Calculated properties

hydroxylated anatase TiO2(001), with 4.7 terminal OH per nm², surface Ti atom (bonded to 5 O, and to N of the adsorbate; 1.5 Å below the adsorbate-free surface's top heavy atom) beside intact adsorbed imidazole, coverage 0.78 per nm² by r2SCAN ΔSCF on r2SCAN+rVV10 geometries (remark: the real surface's full reconstruction is left out; its calibration, in a metal, may not carry over; less sure for a transition metal in a compound) -> Ti 2p3/2 binding energy (referenced to the vacuum level of the adsorbate-free surface, calibrated to one measured line) 463.48 eV